Formula & System & Functional & Remark & Result \\
\hline
polar orthorhombic (Pca21) Hf$_{0.5}$Zr$_{0.5}$O$_{2}$ with Y on 6.25% of the cation sites and compensating vacancies on 1.56% of the O sites & (111) film at +1% biaxial strain, one quasi-random Hf15Zr15Y2O63 cell & r²SCAN+rVV10 & - & volume per cation site 34.25 Å^3; d$_{polar}$, anion average, referenced to fluorite sites 0.263 angstrom; half the trace of the in-plane stress tensor (tensile positive) 3.6 GPa \\
Sc-doped wurtzite AlN with Sc on 25% of cation sites & (0001) film at +1% biaxial strain, one quasi-random Al36Sc12N48 cell, uniform polarization reversal through the layered hexagonal structure & r²SCAN+rVV10 & - & V‡ per cation site 20.23 Å^3; c/a ratio in the transition-state geometry 1.358; computed bandgap (at the transition state) 2.02 eV \\
wurtzite GaN with Mg on 33.3% of the cation sites and Ta on 16.7% of the cation sites & stress-free, one quasi-random Ga24Mg16Ta8N48 cell, uniform polarization reversal through the layered hexagonal structure & r²SCAN+rVV10 & - & V‡ per cation site 23.10 Å^3; c/a ratio in the transition-state geometry 1.277; computed bandgap (at the transition state) 1.86 eV \\
rock-salt Al$_{0.75}$Sc$_{0.25}$N with 6.25% Si substitution and 2.08% compensating cation vacancies (both per cation site) & stress-free, one quasi-random Al32Sc12Si3N48 cell & r²SCAN+rVV10 & - & volume per cation site 18.02 Å^3 \\
polar orthorhombic (Pca21) Hf$_{0.5}$Zr$_{0.5}$O$_{2}$ with Ca on 3.12% of the cation sites and compensating vacancies on 1.56% of the O sites & (001) film at +3% biaxial strain, one quasi-random Zr16Hf15CaO63 cell, lowest unconstrained path found for polarization reversal in 32 formula units & r²SCAN+rVV10 & - & V‡ per cation site 35.23 Å^3; computed bandgap (at the transition state) 3.94 eV \\
HfO$_{2}$ in the polar orthorhombic phase (space group Pca2_1, No. 29) with uncompensated V_O on 3.12% of O sites & (001) film at +2% biaxial strain, Hf32O62 cell & r²SCAN+rVV10 & - & volume per cation site 33.87 Å^3; d$_{polar}$, anion average, referenced to fluorite sites 0.285 angstrom; half the trace of the in-plane stress tensor (tensile positive) 8.7 GPa \\
Zn-Nb co-doped wurtzite GaN with 4.17% Zn and 2.08% Nb on the cation sites & stress-free, one quasi-random Ga45Zn2NbN48 cell, uniform polarization reversal through the layered hexagonal structure & r²SCAN+rVV10 & - & V‡ per cation site 22.36 Å^3; c/a ratio in the transition-state geometry 1.427; computed bandgap (at the transition state) 1.85 eV \\
Zn-Zr co-doped wurtzite AlN with 8.33% Zn and 8.33% Zr on the cation sites & (0001) film at +2% biaxial strain, one quasi-random Al40Zn4Zr4N48 cell & r²SCAN+rVV10 & - & volume per cation site 22.27 Å^3; axial ratio 1.529; mean wurtzite u value 0.3922; half the trace of the in-plane stress tensor (tensile positive) 7.7 GPa \\
tetragonal (P42/nmc) HfO2 with Ti on 12.5% of the cation sites & clamped to the polar phase's (111) plane at 0% biaxial strain, in its own lowest orientation, one quasi-random Hf28Ti4O64 cell & r²SCAN+rVV10 & the tetragonal cell is distorted, and is tetragonal only on average & volume per cation site 33.07 Å^3; half the trace of the in-plane stress tensor (tensile positive) 0.2 GPa \\
ZrO$_{2}$:(Nb,N) in the polar Pca2₁ phase, 12.5% cation-site Nb and 6.25% anion-site N & stress-free, one quasi-random Zr28Nb4O60N4 cell, uniform polarization reversal with oxygen crossing the cation planes, through Pbcm & r²SCAN+rVV10 & - & V‡ per cation site 32.99 Å^3; computed bandgap (at the transition state) 3.07 eV \\
wurtzite AlN with Y on 4.17% of the cation sites & stress-free, one quasi-random Al46Y2N48 cell, uniform polarization reversal through the layered hexagonal structure & r²SCAN+rVV10 & - & V‡ per cation site 20.12 Å^3; c/a ratio in the transition-state geometry 1.292; computed bandgap (at the transition state) 3.66 eV \\
Ce-alloyed polar Pca2₁ HfO$_{2}$ with Ce on 6.25% of cation sites & (001) film at -3% biaxial strain, one quasi-random Hf30Ce2O64 cell, uniform polarization reversal with the polar and spacer layers swapping roles & r²SCAN+rVV10 & - & V‡ per cation site 32.23 Å^3; computed bandgap (at the transition state) 2.70 eV \\
antipolar orthorhombic (Pbca) HfO2 with Ce on 12.5% of the cation sites, with the dopants clustered on neighbouring sites & stress-free, Hf28Ce4O64 cell & r²SCAN+rVV10 & - & volume per cation site 33.88 Å^3 \\
wurtzite AlN with an In cation site fraction of 8.33% and every dopant column along c fully occupied & stress-free, Al44In4N48 cell & r²SCAN+rVV10 & - & volume per cation site 21.46 Å^3; axial ratio 1.605; mean wurtzite u value 0.3812 \\
layered hexagonal (held flat) GaN with Sc on 50% of the cation sites & clamped to the wurtzite phase's (0001) plane at +1% biaxial strain, one quasi-random Ga24Sc24N48 cell & r²SCAN+rVV10 & - & volume per cation site 23.49 Å^3; axial ratio 1.360; half the trace of the in-plane stress tensor (tensile positive) -12.3 GPa \\
wurtzite Al0.75Sc0.25N with Hf on 4.17% of the cation sites and C on 4.17% of the anion sites & stress-free, one quasi-random Al34Sc12Hf2C2N46 cell & r²SCAN+rVV10 & - & volume per cation site 22.85 Å^3; axial ratio 1.529; mean wurtzite u value 0.3958 \\
B1-phase GaN with Yb occupying 16.7% of cation sites & stress-free, one quasi-random Ga40Yb8N48 cell & r²SCAN+rVV10 & - & volume per cation site 20.34 Å^3 \\
ZrO$_{2}$ in the polar orthorhombic Pca2_1 phase & (111) film at +3% biaxial strain, uniform polarization reversal with oxygen crossing the cation planes, through Pbcm & r²SCAN+rVV10 & - & V‡ per cation site 34.48 Å^3; computed bandgap (at the transition state) 4.40 eV \\
HfO$_{2}$ in the polar orthorhombic Pca2₁ phase with Al on 12.5% of the cation sublattice, layered by filling adjacent cation planes ⊥ b in turn, and charge-compensating vacancies on 3.12% of O sites & stress-free, Hf28Al4O62 cell, lowest unconstrained path found for polarization reversal in 32 formula units & r²SCAN+rVV10 & - & V‡ per cation site 32.68 Å^3; computed bandgap (at the transition state) 4.47 eV \\
wurtzite GaN doped with Ti (12.5% of cation sites), charge-compensated by cation vacancies (4.17% of cation sites) & stress-free, one quasi-random Ga40Ti6N48 cell, lowest unconstrained path found for polarization reversal in 48 formula units & r²SCAN+rVV10 & - & V‡ per cation site 23.26 Å^3; c/a ratio in the transition-state geometry 1.620; computed bandgap (at the transition state) 1.77 eV \\
Pbca-phase ZrO$_{2}$:Al (Al on 6.25% of cation sites) with compensating vacancies on 1.56% and further uncompensated vacancies on 3.12% of O sites & stress-free, one quasi-random Zr30Al2O61 cell & r²SCAN+rVV10 & - & volume per cation site 33.10 Å^3 \\
Gd-doped wurtzite GaN with Gd on 16.7% of cation sites & (0001) film at -1% biaxial strain, one quasi-random Ga40Gd8N48 cell & r²SCAN+rVV10 & - & volume per cation site 24.38 Å^3; axial ratio 1.630; mean wurtzite u value 0.3779; half the trace of the in-plane stress tensor (tensile positive) -3.4 GPa \\
B-doped wurtzite GaN with B on 16.7% of cation sites & (0001) film at -3% biaxial strain, one quasi-random Ga40B8N48 cell, lowest unconstrained path found for polarization reversal in 48 formula units & r²SCAN+rVV10 & - & V‡ per cation site 20.29 Å^3; c/a ratio in the transition-state geometry 1.774; computed bandgap (at the transition state) 2.78 eV \\
Ca-Ta co-doped wurtzite GaN with 16.7% Ca and 8.33% Ta on the cation sites & stress-free, one quasi-random Ga36Ca8Ta4N48 cell, lowest unconstrained path found for polarization reversal in 48 formula units & r²SCAN+rVV10 & - & V‡ per cation site 25.36 Å^3; c/a ratio in the transition-state geometry 1.623; computed bandgap (at the transition state) 1.60 eV \\
B1-phase Ga$_{0.75}$Sc$_{0.25}$N with In occupying 8.33% of cation sites & stress-free, one quasi-random Ga32Sc12In4N48 cell & r²SCAN+rVV10 & - & volume per cation site 20.29 Å^3 \\
tetragonal (P42/nmc) Hf$_{0.5}$Zr$_{0.5}$O$_{2}$ doped with 9.38 at.% Ti (cation basis) & stress-free, one quasi-random Zr15Hf14Ti3O64 cell & r²SCAN+rVV10 & - & volume per cation site 33.33 Å^3 \\
scandium-doped wurtzite GaN (16.7% of cation sites) with dopants only in alternate basal planes & stress-free, Ga40Sc8N48 cell, uniform polarization reversal through the layered hexagonal structure & r²SCAN+rVV10 & - & V‡ per cation site 22.72 Å^3; c/a ratio in the transition-state geometry 1.355; computed bandgap (at the transition state) 1.65 eV \\
polar orthorhombic (Pca21) ZrO$_{2}$ with Sc on 6.25% of the cation sites and compensating vacancies on 1.56% of the O sites & (001) film at -1% biaxial strain, one quasi-random Zr30Sc2O63 cell, uniform polarization reversal with the polar and spacer layers swapping roles & r²SCAN+rVV10 & - & V‡ per cation site 33.43 Å^3; computed bandgap (at the transition state) 4.20 eV \\
Pca2_1 ZrO$_{2}$:(La,Al) with 6.25% La and 6.25% Al on the cation sublattice and 3.12% charge-compensating V_O on the O sublattice & stress-free, one quasi-random Zr28La2Al2O62 cell & r²SCAN+rVV10 & the polar phase is strongly distorted & volume per cation site 34.45 Å^3; d$_{polar}$, anion average, referenced to fluorite sites 0.211 angstrom \\
polar orthorhombic (Pca21) HfO2 & (101) film at -1% biaxial strain & r²SCAN+rVV10 & - & volume per cation site 32.72 Å^3; d$_{polar}$, anion average, referenced to fluorite sites 0.294 angstrom; half the trace of the in-plane stress tensor (tensile positive) -4.2 GPa \\
polar orthorhombic (Pca21) Hf$_{0.5}$Zr$_{0.5}$O$_{2}$ with Ga on 6.25% of the cation sites and compensating vacancies on 1.56% of the O sites & (001) film at -1% biaxial strain, one quasi-random Hf15Zr15Ga2O63 cell, lowest unconstrained path found for polarization reversal in 32 formula units & r²SCAN+rVV10 & - & V‡ per cation site 32.96 Å^3; computed bandgap (at the transition state) 4.01 eV \\
polar orthorhombic (Pca21) ZrO2 with Gd on 6.25% of the cation sites and compensating vacancies on 1.56% of the O sites & (001) film at -1% biaxial strain, one quasi-random Zr30Gd2O63 cell, lowest unconstrained path found for polarization reversal in 32 formula units & r²SCAN+rVV10 & 4f levels left out & V‡ per cation site 33.91 Å^3; computed bandgap (at the transition state) 4.31 eV \\